formula, case, theory, remark, stable charge state across the Si0.75Ge0.25 band gap [e]
Ti on Si's site near the interface of SiO2 on Si0.75Ge0.25(001) strained to Si, "distance to interface 1 = 1.3 Å, in a-SiO2, O coordination number 4", DFT-r2SCAN, one site in one model; shallow levels aren't counted, 0.00
an O vacancy near the interface of HfO2/SiO2 on Si0.75Ge0.25(001) strained to Si, "0.9 Å into the amorphous SiO2 from interface 1, the upper (001) face of Si0.75Ge0.25 against SiO2, at a site bonded to 2 Si", DFT-HSE06, one site in one model; shallow levels aren't counted, 0.00
Al on Si's site near the interface of pseudomorphic Si0.75Ge0.25 on Si(001), "2.0 Å deep on the Si side of interface 1, 4 Si bonds at the site", DFT-HSE06, one site in one model; shallow levels aren't counted, -1